Calculations on SiH<sub>4</sub> on unpassivated, bare Cu(111) (undissociated, 1.14 molecules/nm²) with vdW-DF2 (remark: the same calculation in r2SCAN+rVV10 missed its lab check) yield an adsorption energy (negative if bound) of -0.19 eV.
With r²SCAN+rVV10, we obtain for EtI adsorbed on TiN(111), with a full layer of O in the places of the next N, and H on one O in three (undissociated, 1.08 molecules/nm²) (remark: not checked against measurements; an idealized termination) an adsorption energy (negative if bound) of -0.56 eV.
With RPA+rSE@PBEsol//r²SCAN+rVV10, we obtain for HfCl4 adsorbed on Si(111), with one CH3 on each top Si atom (coverage 0.87 per nm², intact) (remark: not checked against measurements) an adsorption energy (negative if bound) of -0.36 eV.
With RPBE-D3//r²SCAN+rVV10, we obtain for Zr(NMe2)4 adsorbed on fluorinated monoclinic HfO2(-111), with 18.3 F per nm² (coverage 0.76 per nm², intact) (remark: not checked against measurements; the surface is metastable, as it has a lower form; a bond of the surface opens) an adsorption energy (negative if bound) of -2.10 eV.